Calculations on C at the O position neighboring C at the O position in ferroelectric orthorhombic hafnium oxide (charge -1, spin 1/2, on the O site with 4 Hf at a mean 2.18 Å and the O site with 4 Hf at a mean 2.18 Å, about C1 symmetry, nucleus: C with 1 C at 1.48 Å and 4 Hf at 2.18 to 2.52 Å, part of the defect and with the most spin) with r2SCAN on HSE06 geometries (remark: the electron may be partly the host's own) yield a net spin on the atom (in its Voronoi cell) of 0.406 electrons.

Calculations on vanadium at the Si position neighboring S at the C position in 4H-silicon carbide (4H polytype, charge +1, spin 1, on the quasi-cubic site of C and the quasi-cubic site of Si, about C3v symmetry, nucleus: C with 4 Si at 1.93 to 1.95 Å and 1 V at 2.48 Å, 2.48 Å from the atom with the most spin) with r2SCAN on HSE06 geometries yield a net spin on the atom (in its Voronoi cell) of 0.020 electrons.